First-principles data

[PBEsol] amorphous SiO2 with 4.1 OH per nm², band of the bend of OH bonded to Si (mixed with the motion of the slab's own bonds; the higher in wavenumber of 2 such; one mode per cell) at the reacting site before the step O-H* + SiMe3Cl → O-SiMe2Cl* + CH4, 1.5 nm² cell (remark: not checked against measurements; one small patch, and a learned potential made the glass; less sure, as it couples to atoms that were held; rough, from few k-points): infrared intensity (per cell, summed over both in-plane directions) = 280 km/mol